Calculated properties

Within r2SCAN+rVV10, monoclinic LaAgCsBr₅ (C2/c, no. 15) is found to have an enthalpy of formation of -1.71 eV atom⁻¹.
Within r²SCAN, tetragonal Ag₄PtLa₅ (P4/mmm, no. 123) is found to have an enthalpy of formation of -0.44 eV atom⁻¹.